{"compound": "the reaction MoCl5* → MoCl4* + Cl* on Mo(110) precovered with 5.3 Cl per nm²", "system": "1.12 nm² cell", "method": "harmonic transition-state theory on RPBE//rev-vdW-DF2", "remark": "the layer rearranges into a higher form than its reference, and a lower one may exist; the barrier may be too low, as DFT didn't follow the whole path", "log10 of the reactive sticking probability at 300 °C, assuming no blocking by the layer": 0.0}
{"compound": "LaPdSn₂", "space_group": "#63", "system": "r²SCAN geometry, a < c < b setting", "method": "LAK + Boltzmann transport with a constant mean free path", "remark": "the same calculation in r2SCAN missed its lab check; a component's sign depends on the scattering that is assumed; so anisotropic that a polycrystal's value can lie far from the mean", "ordinary low-field Hall coefficient RH for B ∥ a at 295 K (negative for electrons) [×10⁻¹⁰ m³/C]": 8.38, "low-field Hall coefficient R0 for H ∥ b at T = 295 K [×10⁻¹⁰ m³/C]": 1.79, "weak-field ordinary Hall constant at 295 K for a c-axis field (positive if hole-like) [×10⁻¹⁰ m³/C]": -0.495, "orientationally averaged weak-field ordinary Hall coefficient at 295 K [×10⁻¹⁰ m³/C]": 3.23}
{"compound": "N₂ adsorbate on Ru(0001)", "method": "RPBE//rev-vdW-DF2", "remark": "the same calculation in rev-vdW-DF2 missed its lab check", "adsorption energy E_ads (negative = bound) [eV]": -0.31, "ΔEf [NH₃(g)/H₂(g) reference] [eV]": 1.30}
{"compound": "one added water molecule (whole or as two hydroxyls) in amorphous In-Zn oxide (In:Zn = 1:2)", "system": "at a site beside a void where it rests at charge 0 as two hydroxyls, with O bonded to Zn at 1.95 Å, In at 2.19 Å, Zn at 2.29 Å, and O bonded to Zn at 1.96 Å, Zn at 1.98 Å, Zn at 2.46 Å", "method": "HISS", "remark": "a learned potential made the glass; not checked against measurements, and a related check on crystals missed; one site in one model", "ΔE(molecule → 2 OH) [eV]": -1.32}
{"compound": "a free-standing (110) film of 8 cation layers cut from polar orthorhombic (Pca21) Hf0.5Zr0.5O2", "system": "polar axis c, Hf and Zr in alternate planes, with 1 NH3 taken up on each face per 37 Å² cell", "method": "r²SCAN+rVV10", "remark": "not checked against measurements", "surface stress component parallel to the 5.06 Å lattice vector (positive = tensile) [N/m]": -2.10, "surface stress component perpendicular to the 5.06 Å axis (positive in tension) [N/m]": 0.49, "unsigned shear surface stress along the cell's 5.06 Å side [N/m]": 0.01}
{"compound": "bare, unpassivated (0001) surface of the α polymorph of Al₂O₃", "system": "C atom (in C4H10Ga; bonded to 2 H, C and Ga) of reacted GaEt3 (split into C4H10Ga (on Al and O) and C2H5 (on Al)), surface coverage 0.73 nm⁻²", "method": "r²SCAN+rVV10", "remark": "other products may be lower", "d(C–H) [Å]": 1.09, "C-C bond distance [Å]": 1.53, "d(C–Ga) [Å]": 1.97, "perpendicular height above the outermost heavy atom of the adsorbate-free substrate [Å]": 2.8}
{"compound": "C3≡Si• dangling bond near the SiO₂/4H-SiC(112̄0) interface", "system": "0.8 Å into the 4H-SiC from interface 2, total charge 0, reaction: Si-H → H in one of that atom's back bonds", "method": "HISS", "remark": "one path at one site in one model; the same calculation in HSE06 missed its lab check", "activation energy of the forward reaction [eV]": 3.69, "activation energy of the reverse reaction [eV]": 0.26, "reaction energy, ΔE [eV]": 3.44}
{"compound": "GaN", "space_group": "P63mc", "system": "Se on N's site at the perfect basal screw dislocation, Burgers vector 1/3⟨11-20⟩, line along ⟨11-20⟩, core structure: shuffle set, in the middle of a six-membered ring, one defect per 12.7 Å of line", "method": "DFT-r2SCAN", "remark": "this method missed its lab check in Si", "segregation energy to the dislocation with EF at VBM + 0.16 eV, sign chosen so that positive means attraction [eV]": 1.14, "segregation energy to the dislocation with EF at VBM + 2.15 eV, sign chosen so that positive means attraction [eV]": 1.14}
{"compound": "BuSH adsorbed on Ir(111), with a quarter layer of O in fcc hollows (2×2)", "system": "intact molecule, surface coverage 0.98 nm^-2", "method": "r²SCAN+rVV10", "distortion energy of the surface on adsorption [eV]": 0.16, "deformation energy of the adsorbate [eV]": 0.08, "adsorbate-slab interaction energy, excluding deformation energies [eV]": -2.28, "Ec^nl contribution to E_ads [eV]": -0.62}
{"compound": "non-crystalline Ga₂O₃", "system": "Ga atom (bonded to 5 O at 1.85 to 1.98 Å), non-defective cell, melt-quench realization 2", "method": "HSE06 on r²SCAN geometries", "remark": "such values missed their lab check; a learned potential made the glass", "C_Q(⁷¹Ga) [MHz]": -6.6}
{"compound": "Si₂N₂O (disilicon dinitride oxide)", "space_group": "#36", "system": "copper-for-silicon substitution (CuSi), charge 0, spin 3/2, about C1 symmetry, nucleus: Cu with 1 O at 1.81 Å and 3 N at 1.87 to 1.89 Å, part of the defect and with the most spin", "method": "PBEsol on HSE06 geometries", "net spin within the atom's Voronoi cell [electrons]": 0.890}
{"compound": "interfacial O in Mo(110)/bcc Ta(110) matched in a coincidence cell", "system": "A = 0.63 nm² per solute, coincidence lattice of 9:8 surface meshes, azimuthal rotation 19.5°, Ta strained by 1.1% and 1.1%", "method": "DFT-PBEsol", "remark": "the same calculation in r2SCAN missed its lab check; an idealized interface, with no sites tried inside the Ta; an atom of the conductor has entered the other material", "Rice-Wang change in cleavage work per impurity atom (negative when embrittling), impurity left on the Ta side of the cleaved interface [eV]": -2.51}